Computed values

rhombohedral Ca3Sr5Te8 (R-3m) | r2SCAN and r2SCAN+rVV10 | optical dielectric constant 5.58 | phonon contribution to the static permittivity 5.11 | index of refraction 2.36 | Δn 0.001 | reflectance in the transparent region below the gap 0.164 | electronic contribution to the polarizability 81.0 Å³ per formula unit
monoclinic TaCaF7 (P21/m), T = 300 K | r2SCAN meta-GGA | cutoff frequency for 50% of the phonon heat transport in 100 nm grains 62 cm^-1 | cutoff frequency for 90% of the phonon heat transport in 100 nm grains 510 cm^-1
rhombohedral Pb2O3 (R-3), T = 600 K | r2SCAN+rVV10 | median phonon MFP for thermal transport 17 nm | thermal-conductivity-weighted median phonon group velocity 1.7 km/s | median τ of heat-carrying phonons 8.5 ps
KCN7 (P21/c) | r2SCAN meta-GGA | band center of the strongest IR absorption 2253 cm^-1 | intensity of the strongest IR band 819 km/mol | total integrated IR intensity 1813 km/mol | maximum polar-mode LO frequency ω_LO 2276 cm^-1
tetragonal BeHg4Se5 (I-4), hole carriers | r2SCAN + spin-orbit coupling (remark: The undoped crystal's own electrons and holes change the coefficient by 10 μV/K or more up to 10¹⁹ per cm³ at 300 K, up to 10¹⁹ at 600 K and up to 10²⁰ at 900 K, and the second set's often at heavier doping and lower temperature too. Those values, of which some even have their sign reversed, hang on the gap, and on giving electrons and holes the same relaxation time. r2SCAN usually makes a gap too narrow. HSE06 gives these bands a gap of 0.50 eV) | thermopower S with 1e+18 carriers/cm³ at 300 K 23 μV K⁻¹ | thermopower S with 1e+19 carriers/cm³ at 300 K 281 μV K⁻¹ | thermopower S with 1e+20 carriers/cm³ at 300 K 132 μV K⁻¹ | thermopower S with 1e+21 carriers/cm³ at 300 K 51 μV K⁻¹
BaGdCuSe3 (Cmcm), at 600 K | r2SCAN+rVV10 | phonon thermal conductivity in the a direction inside one 100 nm grain 1.3 W/(m K) | b-axis lattice thermal conductivity of a single 100 nm grain 0.59 W/(m K) | intragrain lattice thermal conductivity along c for a grain size of 100 nm 0.73 W/(m K)
triclinic FeAg3F8 (P1) | PBEsol+U (remark: signs depend on the cell's orientation) | piezoelectric polarisation per unit strain, e31 0.00 C/m2 | piezoelectric polarisation per unit strain, e32 0.00 C/m2 | piezoelectric polarisation per unit strain, e33 0.08 C/m2 | piezoelectric polarisation per unit strain, e34 0.02 C/m2 | piezoelectric polarisation per unit strain, e35 -0.01 C/m2 | piezoelectric polarisation per unit strain, e36 -0.01 C/m2
orthorhombic Sr3As4 (Fdd2), hole carriers | r2SCAN + spin-orbit coupling (remark: The undoped crystal's own electrons and holes change the coefficient by 10 μV/K or more up to 10¹⁸ per cm³ at 600 K and up to 10¹⁹ at 900 K, and the second set's often at heavier doping and lower temperature too. Those values, of which some even have their sign reversed, hang on the gap, and on giving electrons and holes the same relaxation time. r2SCAN usually makes a gap too narrow. HSE06 gives these bands a gap of 1.12 eV) | thermopower S with 1e+18 carriers/cm³ at 600 K 684 μV K⁻¹ | thermopower S with 1e+19 carriers/cm³ at 600 K 499 μV K⁻¹ | thermopower S with 1e+20 carriers/cm³ at 600 K 302 μV K⁻¹ | thermopower S with 1e+21 carriers/cm³ at 600 K 121 μV K⁻¹
CaNiPt3O8 (R-3m) | r2SCAN+U | volume 13.8 Å³ per atom
hexagonal TaLiO2 (P63/mmc) | r2SCAN meta-GGA | optical dielectric constant 7.37 | phonon contribution to the static permittivity 6.69 | index of refraction 2.71 | Δn 1.156 | reflectance in the transparent region below the gap 0.213 | electronic contribution to the polarizability 6.15 Å³ per formula unit
tetragonal BaGe2As2 (P42mc) | r2SCAN+rVV10 and r2SCAN | mean ε_∞ 12.36
monoclinic NbSbO5 (C2/c) | HSE06 hybrid DFT | optical dielectric constant 4.54 | index of refraction 2.13 | Δn 0.198 | reflectance in the transparent region below the gap 0.130 | electronic contribution to the polarizability 11.1 Å³ per formula unit